Calculated properties

Task: estimate the MACE-MPA-0 (machine-learned potential) result for a neutral O vacancy in alpha-quartz silica (P3121, #152) (silicon-rich, 27 atoms/cell).
Answer: formation energy E_f 1.54 eV

Task: estimate the AM05 result for Sb substituting for Te (site 4 of 5) in Cd5ZnSeTe5 (P3m1, #156) (substituted fraction x = 1/15) (remark: doubtful: the moment doesn't fit the electron count, so bands are partly filled on this k-mesh).
Answer: total spin magnetic moment of the cell 0.548 μB and largest on-site spin moment 0.181 μB

Q: What does PBE+D3(BJ) give for N substituting for S (next to 3 Nb) in NbSnS2Se2 (P3m1, #156) (substituted fraction x = 1/8)?
A: The substitutional energy is 1.01 eV.

Q: What does PBEsol give for a neutral N interstitial in Ti5SiN8 (I-4) (28-atom cell)?
A: The calculated HOMO-LUMO energy gap ΔE_HL is 0.022 eV.

Task: estimate the LDA result for Si substituting for P (site 1 of 2) in ordered NbAs0.25P0.75 (C2, #5) (16.7% Si doping) (remark: doubtful: the average over energy may be far from the value at the Fermi level itself, and can even change the other way).
Answer: density of states N(E) averaged over approximately E_F ± 0.4 eV 0.381 states/eV per atom

Q: What does PBE give for In4GaSb5 (R3m)?
A: The C44 is 18.28 GPa.

Q: What does PBE+D3(BJ) give for an ultrathin sheet of ZnSiCS (R3m, #160) (2 monolayers)?
A: The density of states N(E) averaged over approximately E_F ± 0.2 eV is 0.237 states/eV per atom.

Q: What does PBE give for the ScH2Cl(11-20) surface (P6/mmm, #191) (t_film = 7.1 Å)?
A: The ionization energy is 5.42 eV.

Q: What does PBEsol give for ordered Hf1.5Zr1.5N2 (Cm, #8)?
A: The E_f is -1.55 eV/atom.

Q: What does PW91 give for HfTiV2O8 (C222, #21)?
A: The net magnetization is 0.16 Bohr magnetons per atom.

Task: estimate the PBEsol result for the Cd4ZnS3Se2(100) surface (Imm2, #44) (t_film = 8.2 Å).
Answer: mean nearest-neighbour distance 2.430 angstrom, geometric slab thickness excluding atomic radii 6.971 angstrom and minimum interatomic distance 2.260 angstrom

Q: What does PBE give for the CuPt-ordered GaP0.5As0.5(11-20) surface (t_film = 3.9 Å)?
A: The ionization energy is 5.42 eV.